Simulation summary

ZrSrO2S (#99) by PBE0-1/3 => calculated smallest direct gap 6.110 eV
AgScTe2 (#164) by HSE06 hybrid DFT => calculated smallest direct gap 1.720 eV
SnPtO4 (Cmmm) by B1WC (remark: doubtful) => calculated smallest direct gap 1.139 eV
Li4AgNBr2 (#166), constrained to the NaLi4NBr2 lattice by MS-B86bl => calculated smallest direct gap 0.845 eV
Al2InP2Sb (#156), biaxial ε∥ = +3.6%, (0001) plane by HSE06 hybrid DFT => calculated smallest direct gap 0.317 eV
15R-ZnS, biaxial ε∥ = +4.5%, (0001) plane by r2SCAN+D4 (remark: doubtful: a label or description may not fit the structure that was computed) => calculated smallest direct gap 2.407 eV [lab value: unstrained ZnS (β, zincblende, F-43m): band gap 3.84 eV]
Zn3Be3S5Se (#156) by B1WC => calculated smallest direct gap 3.280 eV
Al2Ga2PAs3 (#38), constrained to the Ga2Al2PSb3 lattice by GW (G0W0@HSE06) => calculated smallest direct gap 1.035 eV